Calculated properties

[r2SCAN on HSE06 geometries] zinc-blende GaAs, defect pair of an As vacancy and C substituting for As, charge -1, spin 1/2, about C1 symmetry, nucleus: Ga with 3 As at 2.50 to 2.61 Å and 1 Ga at 2.84 Å, 3.56 Å from the atom with the most spin (remark: this charge is never the stable one): net spin on the atom (in its Voronoi cell) = 0.044 electrons
[r²SCAN] AlN (aluminum nitride) in P63mc, hexagonal, periodically ordered alloy containing 1 C_N per 8 N lattice sites, wurtzite-derived Al8N7C supercell, neutral, Cm, under [0001] uniaxial tension, remaining stresses fully relaxed (remark: the structure may change to another form before the highest stress; the cell distorts with no load, and only one orientation of that was followed): distance between the Al-N neighbours that the load stretches most (at 18.4% tensile strain) = 2.412 Å
[LAK on r2SCAN geometries] amorphous 4:1:1 indium-gallium-zinc oxide, H atom (of a hydroxyl; nearest O at 0.986 and 1.74 Å; its O has Ga at 2.12 Å (which has 5 O), In at 2.19 Å (6 O), In at 2.29 Å (6 O)) at interstitial H (charge +1; as a hydroxyl; nearest metals Ga at 2.7 Å, Ga at 2.7 Å, In at 2.8 Å, In at 2.8 Å and In at 3.0 Å) (remark: such values missed their lab check, which had only other elements; a learned potential made the glass): quadrupole coupling C_Q of ²H = 0.228 MHz, field-gradient asymmetry η = 0.03
[r2SCAN+rVV10 with HSE06 band edges] monoclinic As2Se3 in C2/m, monoclinic, Te substituting for Se, Wyckoff 4i, first shell of 3 As, mean neighbour distance 2.62 Å, at the chemical-potential limit most favourable to the defect (Te: -0.01 eV, Se: -0.2 eV, zero = pure element) (remark: not checked against measurements): formation energy with Fermi level at valence band top (charge +2) = 0.33 eV